Simulation summary

crystal	symmetry	method	remark	heat of formation [eV per atom]
TaNb₅B₈	C2	GGA-PBEsol	-	-0.85
TiCoAs	Pnma	r²SCAN	-	-0.78
BaAl₂S₄ (barium aluminum sulfide)	P4/nbm	AM05	-	-1.50
Bi₃SbS₂Se₄	Pm	rVV10	-	-0.37
Cs₂SnF₆ (cesium hexafluorostannate(IV))	Fm-3m	r²SCAN	-	-3.00
Sc₆ZnSb₂	P-62m	SG4	-	-0.62
Y₈ON₅	Cmmm	MACE-MPA-0 (machine-learned potential)	-	-1.65
Ti₃Mo₂Si₃C₈	P3m1	HSE06	-	0.05
Ta8Ru	I4/mmm	BEEF-vdW	doubtful: it includes the strain energy of another functional's geometry	-0.12
CaAu₂AgZn₂	P-3m1	PET-OMAD-S (machine-learned potential)	-	-0.41
Li2BaSiSTe2Se	Cm	LDA	-	-1.13
CoRhAs2P2	Pc	HSE06	-	-0.58
Rb₆Te₅Se	P31m	r²SCAN	-	-1.04
Sc₄GeBiTe₂	P2/m	r²SCAN	-	-1.15
Pd₂Ni₂Zn₃	R-3m	MACE-MPA-0 (machine-learned potential)	-	-0.31
Ac2La4O8IBr	I4/mmm	MS0	doubtful: it includes the strain energy of another functional's geometry	-3.45